With LAK on r2SCAN geometries, we obtain for a Zn atom (neighbours O at 1.97, 2.01, 2.05 and 2.06 Å; nearest metal Zn at 2.79 Å; 4.61 Å from the defect) at an O vacancy (charge +1; the missing O was bonded to 1 Ga and 3 Zn; nearest metals Ga at 1.9 Å, Zn at 2.1 Å, Zn at 2.8 Å, Zn at 3.1 Å and Ga at 3.3 Å) in melt-quenched amorphous InGaZnO4 (quench rate 3 K/ps) (remark: not checked against measurements; a learned potential made the glass; it may ionize in a larger cell; the isotropic part lacks core polarization; this form is never the stable one in HSE06) a ⁶⁷Zn isotropic hf coupling of 13.5 MHz, a ⁶⁷Zn hyperfine tensor eigenvalue closest to zero of 12.7 MHz, an intermediate-magnitude principal component of the zinc-67 hyperfine interaction of 13.1 MHz and a ⁶⁷Zn hyperfine coupling Azz (largest-magnitude principal value) of 14.7 MHz.